Computed values

hydroxylated monoclinic HfO2(-111) surface (2.3 terminal OH/nm², 2.3 bridging OH/nm²), C atom (bonded to 3 H and Hf, and to Hf of the surface) of intact adsorbed HfCp2Me2, areal coverage of 0.76 per square nanometer
functional: HSE06 ΔSCF on r²SCAN+rVV10 geometries
remark: its lab check passed, but had no case like this
C 1s core-level binding energy (CLBE, from the surface's pre-adsorption vacuum level, aligned to one measured peak): 288.63 eV